electron-impact ion-pair formation from gas-phase Ir(CO)$_4$ producing Ir(CO)$_3$⁻ and CO⁺; r²SCAN-D4//ωB97X-D3(BJ) (remark: not checked against measurements); thermochemical onset at 0 K 12.76 eV
organosilicate glass (SiCOH) with one methyl group to each Si (modelled as Si22C22O33H66), reaction Si-O + HCl → Si-Cl + H-O of one molecule with one Si-O bond, at one 1.64 Å bond picked for a low transition state, with the attacked Si bonded to O at 1.61, O at 1.64, O at 1.64 and C at 1.84 Å, and the leaving O to 2 Si at an angle of 127° to the bond; PBE0-D3(BJ) on r²SCAN+rVV10 geometries (remark: the same calculation in r2SCAN+rVV10 missed its lab check on reaction energies; the glass is a bond-switching model); E(product) − E(empty glass) − E(free molecule) 0.10 eV
hydrogen-free silicon oxycarbide glass with 9 atomic percent carbon (simulated as Si$_{42}$C$_{10}$O$_{64}$), reaction Si-C + NH3 → Si-NH2 + H-C of one molecule with one Si-C bond, at one 1.89 Å bond picked as typical, with the attacked Si bonded to 3 O and 1 C, and the leaving C to 4 Si at angles of 107°, 114° and 117° to the bond, at the transition state; r²SCAN+rVV10 (remark: the glass is a bond-switching model); imaginary wavenumber ν̃‡ with the spectator glass atoms fixed 411 cm^-1; distance between the attacked Si and the leaving C 2.92 Å; Si–N_mol distance at the attacked Si 1.83 Å; N(molecule)–H(transferred) distance 1.11 Å; leaving C–transferred H separation 1.60 Å
ZnEt2 adsorbed on β-Si3N4(0001) with 6.0 NH2 and 6.0 NH per nm², coverage 0.67 × 10¹⁴ cm⁻², molecular state; r²SCAN+rVV10; slab deformation energy 0.26 eV; adsorbate distortion energy 0.25 eV; interaction energy (E$_{int}$) of the distorted fragments, adsorbate and surface -1.26 eV; E$_{ads}$,nl (nonlocal dispersion part of the adsorption energy) -0.37 eV